Calculated properties

When an In atom (neighbours O at 2.08, 2.10, 2.19, 2.23, 2.25 and 2.30 Å; nearest metal Ga at 3.02 Å; 5.0 Å from the defect) at an O vacancy (charge +1; the missing O was bonded to 1 Ga and 2 Zn; nearest metals Zn at 1.7 Å, Ga at 1.7 Å, Zn at 2.3 Å, Zn at 2.6 Å and Ga at 3.3 Å) in amorphous In-Ga-Zn oxide (In:Ga:Zn = 1:3:6) is calculated with HSE06 on r2SCAN geometries (remark: not checked against measurements; a learned potential made the glass; this method's Ga and In couplings were 30 to 70% too small in two measured radicals; the isotropic part lacks core polarization; this form is never the stable one in HSE06), the isotropic ¹¹⁵In HFCC is 25.0 MHz, the principal hyperfine parameter Aii of ¹¹⁵In (smallest in magnitude) is 23.6 MHz, the ¹¹⁵In A-tensor principal value (middle by absolute value) is 23.9 MHz and the ¹¹⁵In hyperfine coupling tensor principal component (largest in magnitude) is 27.4 MHz.